Simulation summary

crystal; symmetry; method; remark; energy relative to the P213 structure [meV/atom]
cobalt monosilicide; Fm-3m, No. 225; RPBE; doubtful: it includes the strain energy of another functional's geometry; 695.0